Simulation summary

At the r²SCAN+rVV10 level, P on Mo's site in 2H-MoSe2 in P63/mmc shows a nearest-neighbour distance d_NN of P (neighbour: Se), charge -1 of 2.37 Å and an off-center distance of the P dopant, charge state -1 of 0.78 Å.
At the DD-RSH-CAM level, the P_{i} defect in wurtzite CdSe in P6_3mc, No. 186 (remark: this charge state isn't settled) shows a nearest-neighbour distance d_NN of P (neighbour: Se), charge +3 of 2.30 Å, a nearest-neighbour distance d_NN of P (neighbour: Se), charge +1 of 2.31 Å, a nearest-neighbour distance d_NN of P (neighbour: Se), charge 0 of 2.19 Å and a nearest-neighbour distance d_NN of P (neighbour: Se), charge -1 of 2.26 Å.
According to r²SCAN+rVV10, the P_{i} defect in α-GeSe (remark: this charge state isn't settled) has a nearest-neighbour distance d_NN of P (neighbour: Se), charge +3 of 2.19 Å, a nearest-neighbour distance d_NN of P (neighbour: Se), charge +2 of 2.20 Å and a nearest-neighbour distance d_NN of P (neighbour: Se), charge -1 of 2.18 Å.
At the DD-RSH-CAM level, P on Zn's site in zinc-blende ZnSe in F-43m shows a nearest-neighbour distance d_NN of P (neighbour: Se), charge 0 of 2.38 Å, an off-center distance of the P dopant, charge state 0 of 0.84 Å, a nearest-neighbour distance d_NN of P (neighbour: Zn), charge -1 of 2.41 Å, an off-center distance of the P dopant, charge state -1 of 0.89 Å, a nearest-neighbour distance d_NN of P (neighbour: Zn), charge -2 of 2.37 Å and an off-center distance of the P dopant, charge state -2 of 1.50 Å.